Calculated properties

| crystal | system | method | CN_eff(Be) | mean bond distance of Be to its bonded neighbours [angstrom] | CN_eff(Zn) | mean bond distance of Zn to its bonded neighbours [angstrom] | CN_eff(O) | mean bond distance of O to its bonded neighbours [angstrom] |
|---|---|---|---|---|---|---|---|---|
| planar-constrained hexagonal h-BeO with 41.7% of the cations replaced by Zn | unstressed, disorder represented by a single Be28Zn20O48 quasirandom cell | r²SCAN+rVV10 | 3.2 | 1.616 | 3.8 | 1.944 | 2.5 | 1.661 |